First-principles data

We ran PBEsol ΔSCF on r2SCAN+rVV10 geometries on a surface W atom (bonded to 10 W, and to B of the adsorbate; level with the adsorbate-free surface's top heavy atom) beside the adsorbed product of the step B2H6 → H* + B2H5* (B2H6 dissociates at its B-H bond) on bare W(110) (coverage 0.88 per nm²) (remark: its lab check passed, but had no case like this; the product may have lower forms) and found that its W 4f7/2 binding energy (referenced to the Fermi level, calibrated to one measured line) is 31.15 eV and its W 4f7/2 relative binding energy (substrate line set to zero) is -0.24 eV.
We ran PBEsol ΔSCF on r2SCAN geometries on a W atom (bonded to 1 O at 2.16 Å and 8 W at 2.63 to 3.20 Å; 3.2 Å from the defect's centre; in the electrode's outer plane) at a W vacancy (in the electrode's outer plane) in a stack of W(110)/a-SiO$_2$/W(110) stack with 1.8 extra O atoms per nm² (remark: atoms' shifts narrowly missed their lab check; one small model of the interface; the stack has a lower, rebuilt form) and found that its W 4f7/2 BE (vs. E$_F$, calibrated to one measured line) is 30.98 eV, its ΔE$_B$(W 4f) relative to the electrode-interior average without the defect is -0.17 eV, its initial-state component of the W 4f binding-energy shift, referenced to the average peak position inside the electrode in the defect-free structure is -0.04 eV and its final-state shift ΔE$_{final}$(W 4f) from the defect-free electrode-interior average is -0.13 eV.